DFT results

Crystal  Space group  System  Theory  Remark  Result
orthorhombic Ba2In (0 1 0) surface  Pnma  slab thickness = 11.7 Å  LDA  -  density of states within about 0.2 eV of the Fermi energy 1.020 states/eV per atom
L12 FePd3 (3 1 1) surface  Pm-3m  slab thickness = 6.9 Å  AM05  -  density of states within about 0.2 eV of the Fermi energy 0.772 states/eV per atom; DOS spin polarization near EF -45.86 %; highest spin magnetic moment among all atomic sites 3.432 Bohr magnetons
InSn  P-6m2  -  rVV10  -  density of states within about 0.2 eV of the Fermi energy 0.488 states/eV per atom; Fermi-surface average of vF 12.43 10⁵ m/s
Ba2Pd6AlSb  R-3m  (11-20) surface, 6.8 Å film  optB88-vdW  doubtful: the cells may differ in a second way, such as a distortion that only some of them made, so their differences needn't come from the stated change  density of states within about 0.2 eV of the Fermi energy 0.464 states/eV per atom
tetragonal SrRuZnP (1 0 0) surface  P4/nmm  slab thickness = 11.8 Å  vdW-DF-C09  -  density of states within about 0.2 eV of the Fermi energy 0.471 states/eV per atom
tetragonal Nb3Al2 (1 0 0) surface  P4/mbm  slab thickness = 7.0 Å  AM05  -  density of states within about 0.2 eV of the Fermi energy 0.920 states/eV per atom
FeNiSe4  C2/m  -  rVV10  -  density of states within about 0.2 eV of the Fermi energy 0.694 states/eV per atom; DOS spin polarization near EF -44.93 %; highest spin magnetic moment among all atomic sites 1.486 Bohr magnetons
tetragonal Y5NiAu4 (1 1 0) surface  P4/mmm  slab thickness = 7.5 Å  r2SCAN+rVV10  -  density of states within about 0.2 eV of the Fermi energy 0.818 states/eV per atom
monoclinic CoTi2S4 (0 1 0) surface  C2/m  slab thickness = 6.6 Å  vdW-DF  -  density of states within about 0.2 eV of the Fermi energy 0.578 states/eV per atom
V4Cr5  I4/mmm  -  PBEsol  -  density of states within about 0.2 eV of the Fermi energy 0.721 states/eV per atom
tetragonal AgCu5Zn4 (1 1 0) surface  P4/mmm  slab thickness = 4.2 Å  r2SCAN  doubtful: the cells may differ in a second way, such as a distortion that only some of them made, so their differences needn't come from the stated change  density of states within about 0.2 eV of the Fermi energy 0.400 states/eV per atom
tetragonal Zr4AuIn3 (1 1 0) surface  P4/mmm  slab thickness = 11.0 Å  PBEsol  -  density of states within about 0.2 eV of the Fermi energy 0.930 states/eV per atom
L12 Ni3Ge (1 1 1) surface  -  slab thickness = 8.1 Å  PBEsol  -  density of states within about 0.2 eV of the Fermi energy 1.257 states/eV per atom
monoclinic La3Rh4Ga2 (0 1 0) surface  C2/m  slab thickness = 8.4 Å  HSE06  -  density of states within about 0.2 eV of the Fermi energy 0.541 states/eV per atom
Sc4C2F  R-3m  -  PBEsol  -  density of states within about 0.2 eV of the Fermi energy 0.642 states/eV per atom; stiffness matrix element C11 218.7 GPa; stiffness matrix element C12 65.98 GPa; stiffness matrix element C13 34.23 GPa; stiffness matrix element C33 148.1 GPa; stiffness matrix element C44 -8.48 GPa
orthorhombic Zn2ZrGe2 (0 0 1) surface  Cmcm  slab thickness = 7.6 Å  HSE06  -  density of states within about 0.2 eV of the Fermi energy 0.329 states/eV per atom
Y3Au2Zn  -  (110)-oriented slab, ~13 Å thick, outermost Au replaced by Ag  HSE06  -  density of states within about 0.2 eV of the Fermi energy 0.588 states/eV per atom
tetragonal Ti2PtNi2 (1 0 0) surface  P4/mbm  slab thickness = 6.7 Å  PBEsol  -  density of states within about 0.2 eV of the Fermi energy 0.864 states/eV per atom
hexagonal Fe3GeTe2  P63/mmc  free-standing 2D crystal, 1L  r2SCAN+D3(BJ)  -  density of states within about 0.2 eV of the Fermi energy 0.452 states/eV per atom; DOS spin polarization near EF 28.10 %; highest spin magnetic moment among all atomic sites 2.818 Bohr magnetons
hexagonal Mg2PtSn (0001) surface  P63/mmc  slab thickness = 16.9 Å  PBEsol  doubtful  density of states within about 0.2 eV of the Fermi energy 0.300 states/eV per atom
hexagonal MgScGa (10-10) surface  P63/mmc  slab thickness = 16.4 Å  r2SCAN  -  density of states within about 0.2 eV of the Fermi energy 0.640 states/eV per atom
hexagonal MgTi2C (11-20) surface  P63/mmc  slab thickness = 7.7 Å  vdW-DF3-opt2  -  density of states within about 0.2 eV of the Fermi energy 0.971 states/eV per atom
tetragonal TiAuAl (1 1 0) surface  I4mm  slab thickness = 8.3 Å  rVV10+SOC  -  density of states within about 0.2 eV of the Fermi energy 0.933 states/eV per atom
tetragonal MnFe2Co3  P4/mmm  -  r2SCAN  -  density of states within about 0.2 eV of the Fermi energy 0.185 states/eV per atom; DOS spin polarization near EF 56.80 %; highest spin magnetic moment among all atomic sites 3.385 Bohr magnetons